Compound, System, Theory, Remark, Result
Si(111) with one F bonded to every outermost Si atom, "etch step (*Si)3Si• + HBr(g) → (*Si)3SiBr + H(g) (the dangling bond taking Br from HBr), simulation cell with a 1.15 nm² cross-section parallel to the surface", rev-vdW-DF2//r²SCAN+rVV10, not checked against measurements, "adsorption energy before reaction (negative if bound) -0.29 eV; reaction energy (from the separated reactants to the separated products) 0.41 eV; reaction energy (from the separated reactants to the adsorbed products, before desorption) 0.38 eV; desorption energy of the gaseous product 0.04 eV"
low-quartz SiO2 (0001) surface capped with F at 9.7 atoms per nm², "etch step (*O)2SiF2 + CH3F(g) → (*O)SiF3 + *OCH3 (CH3F breaking the Si-O back bond), computational cell spanning 1.44 nm² in the surface plane", HSE06-D3(BJ)//r²SCAN+rVV10, not checked against measurements, "adsorption energy before reaction (negative if bound) -0.16 eV; reaction energy (from the separated reactants to the product) 0.54 eV; reaction energy (from the separated reactants to the product, at the best site found) 0.43 eV"